Calculated properties

Calculations on rutile germanium dioxide (+1% biaxial strain in the (001) plane) with rigid-ion Morse (force field) yield an E_strained − E_unstrained of 2.828 meV/atom and a mean in-plane stress (negative in compression) of 4.701 GPa. Calculations on GeSb2Te4 (GST124) in R-3m (+1.5% biaxial strain in the (10-10) plane, other dimensions held) with GGA-PBE yield an E_strained − E_unstrained of 4.213 meV/atom and a mean in-plane stress (negative in compression) of 1.462 GPa. Calculations on Co6 Ta1 Ti1 in P4/mmm (+1.2% uniaxial strain along [100]) with SevenNet-l3i5 (machine-learned potential) yield an E_strained − E_unstrained of 0.574 meV/atom and a uniaxial stress (tension positive) of 1.336 GPa. Calculations on half-Heusler ScPdSb (+0.75% biaxial strain in the (110) plane) with GGA-PBE yield an E_strained − E_unstrained of 1.327 meV/atom and a mean in-plane stress (negative in compression) of 1.267 GPa.